When polar orthorhombic (Pca21) ZrO2 with Ce on 6.25% of the cation sites (in-plane lattice fixed to the polar phase's (001) plane at -2% biaxial strain, most stable orientation of this phase, one Zr30Ce2O64 special quasirandom structure) is calculated with r2SCAN+rVV10, the mean Bader charge of Ce is 2.41 e, the mean Bader charge of Zr is 2.69 e and the mean Bader charge of O is -1.34 e.
We ran r2SCAN+rVV10 on polar orthorhombic (Pca21) Hf0.5Zr0.5O2 with Ce on 6.25% of the cation sites ((001)-oriented film at -1% biaxial strain, single Hf15Zr15Ce2O64 special quasirandom structure) and found that its mean Bader charge of Ce is 2.41 e, its mean Bader charge of Hf is 2.73 e, its mean Bader charge of Zr is 2.69 e and its mean Bader charge of O is -1.34 e.